DFT results

LAK on r2SCAN geometries predicts that a Ga atom (bonded to 4 O at 1.81 to 1.90 Å) in amorphous gallium-zinc oxide (1:2 Ga:Zn) (pristine structure from quench run 6) (remark: such values missed their lab check; a learned potential made the glass) has a ⁷¹Ga C_Q of 16.6 MHz.